crystal  system  method  remark  core-level Hf 4f7/2 binding energy (from the vacuum level of the adsorbate-free surface, calibrated to one measured line) [eV]
aminated monoclinic HfO2(001), with 3.8 bridging NH2 and 3.8 bridging OH per nm²  surface Hf atom (bonded to 5 O and N, and to O of the adsorbate; 1.3 Å below the adsorbate-free surface's top heavy atom) beside intact adsorbed RuO4, coverage 0.95 per nm²  PBEsol ΔSCF on r2SCAN+rVV10 geometries  its lab check passed, but had no case like this; the surface is metastable, as it has a lower form; its calibration, in a metal, may not carry over; less sure for a transition metal in a compound  20.25